Computed values

DFT-HSE06 run on AsCaNa [P-62m] finished: energy of formation = -0.94 eV per atom
DFT-PBE run on BaFeLa2S5 [I4/mcm] finished: energy of formation = -1.79 eV per atom
DFT-r2SCAN run on Cl6Cs2LuRb [Fm-3m] finished: energy of formation = -2.44 eV per atom
DFT-r2SCAN run on Lu3PS3 [Pmmm] finished: energy of formation = -2.14 eV per atom
DFT-r2SCAN run on CaAlSiH [P3m1] finished: energy of formation = -0.47 eV per atom
DFT-r2SCAN run on AgEu2Se4Y [Cmmm] finished: energy of formation = -1.84 eV per atom
DFT-r2SCAN run on CrNiRh [Ama2] finished: energy of formation = -0.03 eV per atom
DFT-r2SCAN run on nickel(II) selenide [P63/mmc] finished: energy of formation = -0.32 eV per atom [expt.: NiSe (phase not stated): formation enthalpy -14.1 kcal/mol (298 K)]